crystal; symmetry; method; result
Zr2ON2; C2/m; r2SCAN meta-GGA; "energy above hull 89 meV/atom; cohesive energy 7.08 eV/atom; density 5.35 g/cm³"
ZrGeTe₃Se; Cmc2₁, #36; r2SCAN+rVV10; "energy above hull 6 meV/atom; cohesive energy 4.07 eV/atom; density 5.94 g/cm³; formation energy with spin-orbit coupling -0.694 eV/atom"